Zn impurity at the Σ9 (221)[1$\bar{1}$0] symmetric tilt grain boundary in body-centered cubic Mo, A = 0.89 nm² per solute by RPBE (remark: the same calculation in r2SCAN missed its lab check) -> segregation energy from a substitutional site in bulk Mo (negative if bound) (most stable site) -0.82 eV
a-InZnO (In:Zn = 1:3), In atom (bonded to 5 O at 2.11 to 2.16 Å), defect-free, melt-quenched sample 4 by HSE06 on r2SCAN geometries (remark: such values missed their lab check, which had only other elements; a learned potential made the glass) -> quadrupole coupling C_Q of ¹¹⁵In 229 MHz